Computed values

crystal; symmetry; method; result
MgGa₂Se₂S₂; #166; the study of doping limits (r2SCAN+rVV10, against HSE06's band edges); "depth of the n-type pinning level below the bottom of the conduction band -0.14 eV; E_F − E_V at the p-type doping limit 0.61 eV; lower of the n-type and p-type doping limits -0.14 eV"
ZnTe; -; the study of doping limits (r2SCAN, against HSE06's band edges); "depth of the n-type pinning level below the bottom of the conduction band 0.37 eV; E_F − E_V at the p-type doping limit -0.57 eV; higher of the two doping limits, each measured into the gap from its band edge 0.37 eV"
CuAs₂; #14; the study of doping limits (r2SCAN, against HSE06's band edges); "depth of the n-type pinning level below the bottom of the conduction band 0.22 eV; E_F − E_V at the p-type doping limit -0.43 eV; lower of the n-type and p-type doping limits -0.43 eV"
CdSb₄Se₇; #164; the study of doping limits (r2SCAN+rVV10, against HSE06's band edges); "depth of the n-type pinning level below the bottom of the conduction band 0.15 eV; E_F − E_V at the p-type doping limit 0.02 eV"
Li₂ZnGeTe₄; #82; the study of doping limits (r2SCAN, against HSE06's band edges); "depth of the n-type pinning level below the bottom of the conduction band 0.50 eV; E_F − E_V at the p-type doping limit 0.48 eV; lower of the n-type and p-type doping limits 0.48 eV"
antifluorite Rb₂O; -; the study of doping limits (r2SCAN, against HSE06's band edges); depth of the n-type pinning level below the bottom of the conduction band 0.55 eV
GeSiS4; I-4; the study of doping limits (r2SCAN, against HSE06's band edges); "depth of the n-type pinning level below the bottom of the conduction band 0.38 eV; E_F − E_V at the p-type doping limit 0.20 eV"
AlS; #194; the study of doping limits (r2SCAN+rVV10, against HSE06's band edges); depth of the n-type pinning level below the bottom of the conduction band -1.05 eV
MgCd3Se4; P-43m; the study of doping limits (r2SCAN+rVV10, against HSE06's band edges); "depth of the n-type pinning level below the bottom of the conduction band -0.63 eV; E_F − E_V at the p-type doping limit 0.08 eV; lower of the n-type and p-type doping limits -0.63 eV"
Ag4HgGe2S7; Cc; the study of doping limits (r2SCAN, against HSE06's band edges); "depth of the n-type pinning level below the bottom of the conduction band 0.52 eV; E_F − E_V at the p-type doping limit 0.48 eV"
Ba4Ti3O10; Fmm2; the study of doping limits (r2SCAN, against HSE06's band edges); "depth of the n-type pinning level below the bottom of the conduction band -0.71 eV; E_F − E_V at the p-type doping limit 1.13 eV"
PrLuO3; Pnma; the study of doping limits (r2SCAN, against HSE06's band edges); depth of the n-type pinning level below the bottom of the conduction band 0.928 eV
BiO2; C2/c; the study of doping limits (r2SCAN, against HSE06's band edges); "depth of the n-type pinning level below the bottom of the conduction band -0.23 eV; E_F − E_V at the p-type doping limit 0.84 eV"
Cu₂CdGeSe₂S₂; #5; the study of doping limits (r2SCAN, against HSE06's band edges); "depth of the n-type pinning level below the bottom of the conduction band 0.41 eV; E_F − E_V at the p-type doping limit 0.07 eV; higher of the two doping limits, each measured into the gap from its band edge 0.41 eV"
Cu2InAlSe4; I-4; the study of doping limits (r2SCAN, against HSE06's band edges); "depth of the n-type pinning level below the bottom of the conduction band 0.38 eV; E_F − E_V at the p-type doping limit -0.13 eV; lower of the n-type and p-type doping limits -0.13 eV"
BiInO₄; #65; the study of doping limits (r2SCAN, against HSE06's band edges); "depth of the n-type pinning level below the bottom of the conduction band -1.86 eV; E_F − E_V at the p-type doping limit 1.58 eV"
La₃CuGeSe₇; #173; the study of doping limits (r2SCAN+rVV10, against HSE06's band edges); "depth of the n-type pinning level below the bottom of the conduction band 0.449 eV; E_F − E_V at the p-type doping limit -0.07 eV"
Ba₄Zr₃O₁₀; #139; the study of doping limits (r2SCAN, against HSE06's band edges); "depth of the n-type pinning level below the bottom of the conduction band -0.39 eV; E_F − E_V at the p-type doping limit 0.98 eV"
Hf2TiO6; P42/mnm; the study of doping limits (r2SCAN, against HSE06's band edges); "depth of the n-type pinning level below the bottom of the conduction band 0.10 eV; E_F − E_V at the p-type doping limit 1.26 eV"
Cs₂PtC₂; #164; the study of doping limits (r2SCAN, against HSE06's band edges); "depth of the n-type pinning level below the bottom of the conduction band -0.43 eV; E_F − E_V at the p-type doping limit 0.27 eV; higher of the two doping limits, each measured into the gap from its band edge 0.27 eV"
K2HgSnTe4; I-42m; the study of doping limits (r2SCAN+rVV10, against HSE06's band edges); depth of the n-type pinning level below the bottom of the conduction band -0.51 eV
Cu₂CdSiTe₂Se₂; #42; the study of doping limits (r2SCAN+rVV10, against HSE06's band edges); "depth of the n-type pinning level below the bottom of the conduction band 0.61 eV; E_F − E_V at the p-type doping limit -0.11 eV"
Zn₂SiO₄-III; -; the study of doping limits (r2SCAN, against HSE06's band edges); "depth of the n-type pinning level below the bottom of the conduction band -0.52 eV; E_F − E_V at the p-type doping limit 1.55 eV"
AuAlTeS; #9; the study of doping limits (r2SCAN+rVV10, against HSE06's band edges); "depth of the n-type pinning level below the bottom of the conduction band 0.83 eV; E_F − E_V at the p-type doping limit 0.24 eV"
K₂NaBP₂; #12; the study of doping limits (r2SCAN, against HSE06's band edges); "depth of the n-type pinning level below the bottom of the conduction band 0.51 eV; E_F − E_V at the p-type doping limit 0.10 eV; lower of the n-type and p-type doping limits 0.10 eV"
Dy3CuSnSe7; P63; the study of doping limits (r2SCAN+rVV10, against HSE06's band edges); depth of the n-type pinning level below the bottom of the conduction band 0.557 eV
KCu2TaSe4; Ama2; the study of doping limits (r2SCAN+rVV10, against HSE06's band edges); "depth of the n-type pinning level below the bottom of the conduction band 0.80 eV; E_F − E_V at the p-type doping limit -0.27 eV; lower of the n-type and p-type doping limits -0.27 eV"
HgGaSbTe; R3m; the study of doping limits (r2SCAN+rVV10, against HSE06's band edges); "depth of the n-type pinning level below the bottom of the conduction band -0.34 eV; E_F − E_V at the p-type doping limit 0.17 eV; higher of the two doping limits, each measured into the gap from its band edge 0.17 eV"
KSi₃As₃; #55; the study of doping limits (r2SCAN, against HSE06's band edges); "depth of the n-type pinning level below the bottom of the conduction band 0.06 eV; E_F − E_V at the p-type doping limit -0.16 eV; higher of the two doping limits, each measured into the gap from its band edge 0.06 eV"
MgSnN2; Pna21; the study of doping limits (r2SCAN, against HSE06's band edges); "depth of the n-type pinning level below the bottom of the conduction band -0.55 eV; E_F − E_V at the p-type doping limit 1.16 eV; lower of the n-type and p-type doping limits -0.55 eV"
Sr5CaO6; C2/m; the study of doping limits (r2SCAN, against HSE06's band edges); "depth of the n-type pinning level below the bottom of the conduction band -0.14 eV; E_F − E_V at the p-type doping limit 0.24 eV"
LiAgO; #139; the study of doping limits (r2SCAN, against HSE06's band edges); "depth of the n-type pinning level below the bottom of the conduction band 0.49 eV; E_F − E_V at the p-type doping limit 0.53 eV"